Within r²SCAN with HSE06 band edges, W on CdSe(10-10) (remark: this method failed a lab check: a barrier's change between two contacts on one III–V crystal; this method failed a lab check: a barrier's change between two nitrides or other such compounds on Si or Ge) is found to have an n-type barrier height of -0.35 eV and a p-type barrier height of 1.77 eV.
the 2D heterostructure GaGeTe/PtSeS was studied in r²SCAN+rVV10 with HSE06 band edges (remark: this method failed a lab check: barrier for holes), where its VBO (PtSeS − GaGeTe) equals -1.258 eV.
Within r²SCAN with HSE06 band edges, the Pt₃Si/6H-SiC(000-1) contact (remark: this method failed its lab check) is found to have an n-type barrier height of 0.70 eV and a p-type barrier height of 2.21 eV.
Within r²SCAN+rVV10 with HSE06 band edges, trirutile MgSb₂O₆(100) on cubic BP(110) is found to have a VBO (MgSb₂O₆ − BP) of -2.74 eV and a CBO (MgSb₂O₆ − BP) of -1.42 eV.
Within r²SCAN+rVV10, Cu(111) on Ca-ended CaZrO3(010) (orthorhombic perovskite structure) is found to have an interfacial separation of 2.32 Å.
the TiIr/GaN(000-1) contact was studied in r²SCAN with HSE06 band edges (remark: this method failed its lab check), where its n-type barrier height equals 0.55 eV and its p-type barrier height equals 2.60 eV.
Si/Si0.84375Ge0.15625 on Si0.90625Ge0.09375(001) was studied in HSE06 + SOC, where its CBO (Si₀.₈₄₃₇₅Ge₀.₁₅₆₂₅ − Si) equals 0.102 eV, its VBO (Si − Si₀.₈₄₃₇₅Ge₀.₁₅₆₂₅) equals -0.123 eV, its calculated bandgap of Si equals 1.067 eV and its calculated bandgap of Si₀.₈₄₃₇₅Ge₀.₁₅₆₂₅ equals 1.046 eV.
monolayer SnS2 on Td-MoTe2 was studied in r²SCAN+rVV10, where its work of adhesion W_adh for rigid separation equals 0.232 J/m^2, its interfacial spacing equals 3.428 Å, its work function Φ of the contact equals 4.774 eV and its change in vacuum level upon adsorption of the 2D material equals 0.435 eV.
fcc Th(111) on a cubic Gd₂O₃(110) substrate was studied in r²SCAN+rVV10 with HSE06 band edges (remark: this method failed a lab check: a barrier's change between two metals on one substrate; 4f levels left out), where its n-type barrier height equals 0.86 eV and its p-type barrier height equals 4.54 eV.
P-6m2 TaN(10-10) on Pm-3m SrTiO3(100) was studied in r²SCAN+rVV10 (remark: this method failed a lab check: work of separation), where its work per unit area to separate the interface into two free surfaces equals 0.91 J/m^2.
cubic CdTe(110) covered by antiperovskite Na₃OCl(100) was studied in r²SCAN+rVV10, where its work per unit area to separate the interface into two free surfaces equals 0.76 J/m^2, its shortest nearest-neighbor distance across the interface equals 2.20 Å and its interface dipole potential equals -1.55 eV.
Within r²SCAN, amorphous Mg₂P₂O₇ deposited on Si (remark: a learned potential made the glass; this method failed its lab check) is found to have a volumetric mass density of the gate dielectric of 2.420 g/cm³ and an electronic contribution to the insulator's dielectric constant of 2.218.
In(101) on a BaF₂(110) substrate was studied in r²SCAN+rVV10 (remark: this method failed a lab check: a work of adhesion's change between two substrates), where its reversible work per unit area to separate the interface into two free surfaces equals 0.34 J/m^2, its work of adhesion (capped at twice the metal surface energy) equals 0.34 J/m^2 and its wetting angle equals 110 degrees.
Within r²SCAN+rVV10, hexagonal CuI(10-10) covered by tetragonal TiAlN₂(001) [rock salt (100)] (remark: this method failed a lab check: work of separation) is found to have a work per unit area to separate the interface into two free surfaces of 0.84 J/m^2.
the PtTe/AlN(0001) contact was studied in r²SCAN, where its interface energy equals 1.78 J/m^2.
Within r²SCAN with HSE06 band edges, TiNi on c-BN(110) (remark: this method failed its lab check) is found to have an n-type barrier height of 3.18 eV and a p-type barrier height of 2.60 eV.
fcc Au(111) covered by fluorite CaF₂(111) was studied in r²SCAN+rVV10 (remark: this method missed its lab check), where its out-of-plane optical permittivity ε∞,⊥ of the film equals 2.21.
fluorite CaF₂(110) on tetragonal InGaP₂(112) [zincblende (110)] was studied in r²SCAN+rVV10 with HSE06 band edges, where its VBO (CaF₂ − InGaP₂) equals -5.34 eV and its CBO (CaF₂ − InGaP₂) equals 2.37 eV.
Within r²SCAN+rVV10 with HSE06 band edges, orthorhombic Al₄CO₄(010) on hexagonal MoS₂(0001) is found to have a VBO (Al₄CO₄ − MoS₂) of -2.78 eV and a CBO (Al₄CO₄ − MoS₂) of 0.98 eV.
Within r²SCAN+rVV10, tetragonal Zr₂Ni(101) covered by A15 Nb₃Au(100) is found to have a work per unit area to separate the interface into two free surfaces of 4.03 J/m^2, a shortest nearest-neighbor distance across the interface of 2.44 Å and a junction contact potential of 0.96 eV.
Within r²SCAN with hybrid band edges, amorphous TiO₂ deposited on 4H-SiC (remark: a learned potential made the glass) is found to have a hole injection barrier of 1.799 eV.
TaN(11-20) [P-62m] covered by hexagonal Zr(0001) was studied in r²SCAN+rVV10, where its shortest nearest-neighbor distance across the interface equals 2.12 Å.
Within r²SCAN, NbTa deposited on amorphous Al₂O₃ (remark: a learned potential made the glass; this method failed a lab check: effective work function on HfO₂) is found to have an eWF of 3.766 eV.
the Mg₂Cu/6H-SiC(000-1) contact was studied in r²SCAN, where its interface energy equals 1.28 J/m^2.